compound, symmetry, case, theory, remark, formation enthalpy [eV per atom]
ordered In0.5Ga0.5Sb, "Cm, No. 8", "Cm ordered phase, 54% dissimilar pairs", revPBE, doubtful: it includes the strain energy of another functional's geometry, -0.13
CrHfN2, "Pmm2, No. 25", -, PET-OMat-S (machine-learned potential), -, -0.91
ordered GaTe0.5Se0.25S0.25, "P3m1, No. 156", -, LDA, doubtful: it includes the strain energy of another functional's geometry, -0.40
Zn2CoK3F9, "C2/m, No. 12", -, PBE+U, -, -2.78
Ge2Sb2S5, "P-3m1, No. 164", -, rev-vdW-DF2, -, -0.35
ordered Sn0.375Si0.125Ge0.5, "P3m1, No. 156", -, PET-OMat-S (machine-learned potential), -, 0.07
Sn6Mn6Ho, "P6/mmm, No. 191", -, PBE, -, -0.12
FeNbS4, P-6m2, spins ferromagnetic, PBE, doubtful: it includes the strain energy of another functional's geometry, -0.63